DFT results

CdF2, ultrathin sheet, +3.2% uniaxial strain along a shortest lattice vector by RPBE (remark: doubtful) -> hole mass (harmonic mean over directions) 3.889 m_e
Rb2PdF6 in Fm-3m by PBEsol (remark: doubtful) -> hole mass (harmonic mean over directions) 7.032 m_e